Calculated properties

r2SCAN+rVV10 run on Y8Te3Se3S (No. 166) finished: Y–S nearest-neighbor distance = 2.73 Å, Y–Se nearest-neighbor distance = 2.80 Å, Y–Te nearest-neighbor distance = 3.06 Å
r2SCAN+U run on SnMn2PbO8 (No. 65) finished: Mn–O nearest-neighbor distance = 1.88 Å, Sn–O nearest-neighbor distance = 2.02 Å, Pb–O nearest-neighbor distance = 2.12 Å
DFT-r2SCAN run on Sn4PtNi3La2 (No. 115) finished: Ni–Sn nearest-neighbor distance = 2.51 Å, Pt–Sn nearest-neighbor distance = 2.64 Å, La–Ni nearest-neighbor distance = 3.37 Å
DFT-r2SCAN run on Heusler InAu2La finished: Au–In nearest-neighbor distance = 3.12 Å, La–Au nearest-neighbor distance = 3.12 Å
r2SCAN+rVV10 run on BaPdAgSb2 (P4/nmm) finished: Pd–Sb nearest-neighbor distance = 2.71 Å, Ag–Sb nearest-neighbor distance = 2.74 Å, Ba–Pd nearest-neighbor distance = 3.57 Å
r2SCAN+rVV10 run on LuRbGeSe3 (No. 11) finished: Ge–Se nearest-neighbor distance = 2.44 Å, Lu–Se nearest-neighbor distance = 2.76 Å, Rb–Se nearest-neighbor distance = 3.41 Å
r2SCAN+rVV10 run on Rb3K2InI6 (C2/m) finished: K–I nearest-neighbor distance = 3.50 Å, In–I nearest-neighbor distance = 3.51 Å, Rb–I nearest-neighbor distance = 3.62 Å
DFT-r2SCAN run on ordered Ba0.5Sr0.5Pd (No. 26) finished: nearest-neighbour spacing d(Pd–Pd) = 2.81 Å, Sr–Pd nearest-neighbor distance = 3.20 Å, Ba–Pd nearest-neighbor distance = 3.26 Å
DFT-r2SCAN run on FeNi4Pt3 (Immm) finished: nearest-neighbour spacing d(Ni–Ni) = 2.52 Å, Ni–Pt nearest-neighbor distance = 2.56 Å, Fe–Pt nearest-neighbor distance = 2.62 Å
DFT-r2SCAN run on Sn2Rh3Sc (No. 164) finished: Rh–Sn nearest-neighbor distance = 2.68 Å, Sc–Rh nearest-neighbor distance = 2.78 Å
DFT-r2SCAN run on Zn2PtHf (No. 63) finished: nearest-neighbour spacing d(Zn–Zn) = 2.44 Å, Pt–Zn nearest-neighbor distance = 2.54 Å, Hf–Pt nearest-neighbor distance = 2.75 Å
r2SCAN+rVV10 run on ordered SnTe0.5Se0.5 (No. 26) finished: Sn–Se nearest-neighbor distance = 2.73 Å, Sn–Te nearest-neighbor distance = 2.96 Å
r2SCAN+U+rVV10 run on InMnK2Cl6 (No. 2) finished: Mn–Cl nearest-neighbor distance = 2.39 Å, In–Cl nearest-neighbor distance = 2.48 Å, K–Cl nearest-neighbor distance = 3.08 Å
DFT-r2SCAN run on Cu3B7O13I (F-43c) finished: B–O nearest-neighbor distance = 1.43 Å, Cu–O nearest-neighbor distance = 2.02 Å, Cu–I nearest-neighbor distance = 3.00 Å
r2SCAN+rVV10 run on C3H3F3N4 (No. 14) finished: H–N nearest-neighbor distance = 1.01 Å, C–N nearest-neighbor distance = 1.31 Å, C–F nearest-neighbor distance = 1.34 Å
DFT-r2SCAN run on CsCa2Cr2H11 (I4/mmm) finished: Cr–H nearest-neighbor distance = 1.69 Å, Ca–H nearest-neighbor distance = 2.41 Å, Cs–H nearest-neighbor distance = 2.92 Å
DFT-r2SCAN run on Ga2Mg3Sr3 (No. 62) finished: Mg–Ga nearest-neighbor distance = 2.83 Å, Sr–Ga nearest-neighbor distance = 3.37 Å, Sr–Mg nearest-neighbor distance = 3.38 Å
DFT-r2SCAN run on CaPt2 (P63/mmc) finished: nearest-neighbour spacing d(Pt–Pt) = 2.66 Å, Ca–Pt nearest-neighbor distance = 3.16 Å
DFT-r2SCAN run on Sn5Rh3Y2 (No. 36) finished: Rh–Sn nearest-neighbor distance = 2.61 Å, Y–Rh nearest-neighbor distance = 2.84 Å, Y–Sn nearest-neighbor distance = 3.13 Å
DFT-r2SCAN run on TlK (No. 194) finished: nearest-neighbour spacing d(Tl–Tl) = 3.10 Å, K–Tl nearest-neighbor distance = 3.68 Å
DFT-r2SCAN run on HfZr3Ir2 (Pmc21) finished: Hf–Ir nearest-neighbor distance = 2.64 Å, Zr–Ir nearest-neighbor distance = 2.65 Å
r2SCAN+U run on CrP4O11 (P21/c) finished: P–O nearest-neighbor distance = 1.45 Å, Cr–O nearest-neighbor distance = 2.04 Å
r2SCAN+rVV10 run on GdInTe2 (R-3m) finished: Gd–Te nearest-neighbor distance = 3.11 Å, In–Te nearest-neighbor distance = 3.38 Å
DFT-r2SCAN run on Rh2Al8Ge (C2/m) finished: nearest-neighbour spacing d(Al–Al) = 2.42 Å, Rh–Al nearest-neighbor distance = 2.52 Å, Al–Ge nearest-neighbor distance = 2.58 Å
DFT-r2SCAN run on diruthenium phosphide (No. 189) finished: Ru–P nearest-neighbor distance = 2.23 Å
r2SCAN+rVV10 run on Y2S2BrCl (Pmm2) finished: Y–Cl nearest-neighbor distance = 2.66 Å, Y–S nearest-neighbor distance = 2.71 Å, Y–Br nearest-neighbor distance = 2.81 Å
DFT-r2SCAN run on Ir13Fe3 (No. 38) finished: Fe–Ir nearest-neighbor distance = 2.67 Å, nearest-neighbour spacing d(Ir–Ir) = 2.67 Å
DFT-r2SCAN run on CoZrSc3 (No. 12) finished: Zr–Co nearest-neighbor distance = 2.33 Å, Sc–Co nearest-neighbor distance = 2.38 Å
r2SCAN+rVV10 run on InP5 (No. 26) finished: nearest-neighbour spacing d(P–P) = 2.15 Å, In–P nearest-neighbor distance = 2.82 Å
r2SCAN+rVV10 run on GeVSe3 (No. 11) finished: Ge–Se nearest-neighbor distance = 2.46 Å, V–Se nearest-neighbor distance = 2.52 Å
DFT-r2SCAN run on RhTi3Si3 (No. 63) finished: Rh–Si nearest-neighbor distance = 2.33 Å, nearest-neighbour spacing d(Si–Si) = 2.33 Å, Ti–Si nearest-neighbor distance = 2.55 Å
DFT-r2SCAN run on HfNiRhCu (Pmmm) finished: Hf–Rh nearest-neighbor distance = 2.65 Å, Ni–Cu nearest-neighbor distance = 2.65 Å